* A-lanthanum sesquioxide, -2% (0001) biaxial strain: PET-MAD-S 1.6 (machine-learned potential) strain energy per atom 10.26 meV/atom, avg. in-plane stress (+ = tension) -5.233 GPa
* AgCo7O8 in R-3m, -1.5% uniaxial strain along [0001]: CHGNet 0.3.0 (machine-learned potential) (remark: doubtful: it relaxed to a cell whose proportions differ from the given one's by over 8%) strain energy per atom 0.446 meV/atom, σ_uniaxial (tensile > 0) -0.985 GPa
* Sn3GeO8 in #71, under uniaxial strain of +0.75% in the [010] direction: PET-MAD-S 1.6 (machine-learned potential) strain energy per atom 0.701 meV/atom, σ_uniaxial (tensile > 0) 2.554 GPa
* Li2SbNbO6 in #148, under uniaxial strain of +1% in the [11-20] direction: DFT (r2SCAN) (remark: doubtful: it includes the strain energy of another functional's geometry) strain energy per atom 0.860 meV/atom